Computed values

*CHNH → *HCN + *H over Co(0001) was studied in rev-vdW-DF2, where its N-H bond length in the transition state (breaking bond) equals 1.26 Å, its transition-state imaginary-mode wavenumber with immobile slab atoms, sign dropped equals 1070 1/cm, its net Bader charge of the adsorbate at the transition state equals -0.76 e and its zero-point energy correction to the forward activation energy equals -0.21 eV.
Within HSE06 on r2SCAN+rVV10 geometries, an isolated slab with 6 metal-atom layers built from bulk ferroelectric Pca21 Hf0.5Zr0.5O2 in the (010) orientation ([001] polar axis, Hf and Zr on alternating atomic planes, HCl adsorbed on both surfaces at 2 per 27 Å² each) (remark: this method missed its lab check; sensitive to the arrangement of H; the k-mesh can miss a band edge) is found to have an ionisation energy I from bulk Ev (mean of top and bottom faces) of 9.52 eV.
Within r2SCAN with half a core hole, the mean spectrum of 8 random O atoms in amorphous In-Ga-Zn oxide (In:Ga:Zn = 4:1:1) (defect-free, quenched sample 1, 1 eV broadening, energy scale calibrated to ZnO's measured peak) (remark: not checked against measurements; a learned potential made the glass) is found to have a σ_peak (O K-edge absorption, 1st of 2 peaks) of 0.94 Mb and an absolute height of the 2nd of 2 peaks in the oxygen K-edge absorption spectrum of 0.90 Mb.
Within r2SCAN+rVV10, one Na atom on free-standing 1H-MoS2 single layer with one column of S (upper and lower) substituted by O (at its adsorption site) (remark: this method missed its lab check) is found to have an out-of-plane distance from the center plane of the sheet of 3.18 Å.